DFT results

Calculations on CaMg2As2 in P-3m1, No. 164 (ion: Mg, by: vacancy) with the learned potential PET-MAD (on structures that it relaxed and DFT didn't) yield a Mg vacancy migration barrier from a machine-learned potential of 0.57 eV and a Mg vacancy migration barrier for 3D diffusion (machine-learning potential) of 3.77 eV.

With the learned potential PET-MAD (on structures that it relaxed and DFT didn't), we obtain for MgSc2O4 in Fd-3m, No. 227 (ion: Mg, by: vacancy) a Mg vacancy migration barrier from a machine-learned potential of 0.54 eV and a Mg vacancy migration barrier for 3D diffusion (machine-learning potential) of 0.54 eV.